DFT results

According to HSE06, Cl on C's site next to vanadium (V, which isn't a vacancy) on Si's site in 4H-SiC (space group P63mc) (4H polytype, charge +3, spin 1/2, on the quasi-cubic site of C and the quasi-cubic site of Si, about Cs symmetry, nucleus: V with 4 C at 1.88 to 2.22 Å, 1 Cl at 2.47 Å and 3 Si at 2.57 to 2.62 Å, part of the defect and with the most spin) (remark: not checked against measurements) has a ⁵¹V nuclear quadrupole coupling constant (NQCC) of -8.42 MHz and an asymmetry parameter η of 0.80.